First-principles data

Q: What does strained cells' levels (r2SCAN, without spin-orbit coupling) give for Sr3P4 (space group Fdd2)?
A: The electron DP constant is 2.5 eV.

Q: What does strained cells' levels (r2SCAN, without spin-orbit coupling) give for AlPSi (space group P3m1) (temperature: 600, bands: hse06, carriers: electrons, doping: 19)?
A: The electron DP constant is 3.5 eV.

Task: estimate the strained cells' levels (r2SCAN, without spin-orbit coupling) result for As4Cu2O16Zn3 (space group P1).
Answer: electron DP constant 1.7 eV

Q: What does strained cells' levels (r2SCAN, without spin-orbit coupling) give for In2Mg3Se6 (space group R-3m) (temperature: 900, bands: hse06, carriers: electrons, doping: 19)?
A: The electron DP constant is 3.2 eV.

Task: estimate the strained cells' levels (r2SCAN, without spin-orbit coupling) result for CaIn2O4 (calcium indate) (space group Fd-3m).
Answer: electron DP constant 3.9 eV

Task: estimate the strained cells' levels (r2SCAN, without spin-orbit coupling) result for stannite silver zinc tin sulfide.
Answer: electron DP constant 4.3 eV

Task: estimate the strained cells' levels (r2SCAN, without spin-orbit coupling) result for BeHgS2 (space group I-42d).
Answer: electron DP constant 4.4 eV

Q: What does strained cells' levels (r2SCAN, without spin-orbit coupling) give for InTe (indium monotelluride) (space group P63/mmc)?
A: The electron DP constant is 2.3 eV.

Q: What does strained cells' levels (r2SCAN, without spin-orbit coupling) give for Ca3Se4Sn (space group P4/mmm)?
A: The electron DP constant is 3.9 eV.

Q: What does strained cells' levels (r2SCAN, without spin-orbit coupling) give for S2SeZn3 (space group Fdd2)?
A: The electron DP constant is 6.7 eV.

Task: estimate the strained cells' levels (r2SCAN, without spin-orbit coupling) result for Sr3P2 (strontium phosphide) (space group I-42d).
Answer: electron DP constant 3.6 eV

Task: estimate the strained cells' levels (r2SCAN, without spin-orbit coupling) result for InNaS2 (space group R-3m).
Answer: electron DP constant 1.5 eV

Q: What does strained cells' levels (r2SCAN, without spin-orbit coupling) give for P14Sr3 (space group P21/c)?
A: The electron DP constant is 1.6 eV.

Q: What does strained cells' levels (r2SCAN, without spin-orbit coupling) give for CaMgS2 (space group R-3m)?
A: The electron DP constant is 3.9 eV.

Q: What does strained cells' levels (r2SCAN, without spin-orbit coupling) give for Cu2Al2TeS3 (space group C2)?
A: The electron DP constant is 2.4 eV.

Task: estimate the strained cells' levels (r2SCAN, without spin-orbit coupling) result for ordered In0.75Al0.25P (space group I-42m) (temperature: 900, bands: hse06, carriers: electrons, doping: 19).
Answer: electron DP constant 6.3 eV

Task: estimate the strained cells' levels (r2SCAN, without spin-orbit coupling) result for AlCdCuS3 (space group Cm).
Answer: electron DP constant 5.1 eV

Task: estimate the strained cells' levels (r2SCAN, without spin-orbit coupling) result for CuGeSe7Y3 (space group P63).
Answer: electron DP constant 1.9 eV

Task: estimate the strained cells' levels (r2SCAN, without spin-orbit coupling) result for PbSb2Te4 (space group R-3m).
Answer: electron DP constant 3.4 eV

Task: estimate the strained cells' levels (r2SCAN, without spin-orbit coupling) result for Be2GeSiP4 (space group I-4).
Answer: electron DP constant 1.8 eV

Task: estimate the strained cells' levels (r2SCAN, without spin-orbit coupling) result for BiCaCl6K (space group P-31c).
Answer: electron DP constant 2.0 eV

Q: What does strained cells' levels (r2SCAN, without spin-orbit coupling) give for AlWO4 (space group C2/m)?
A: The electron DP constant is 2.5 eV.

Q: What does strained cells' levels (r2SCAN, without spin-orbit coupling) give for BaP2SrZn (space group Cmc21)?
A: The electron DP constant is 2.5 eV.

Q: What does strained cells' levels (r2SCAN, without spin-orbit coupling) give for Cd2S4Si (space group I-4) (temperature: 600, bands: hse06, carriers: electrons, doping: 19)?
A: The electron DP constant is 3.6 eV.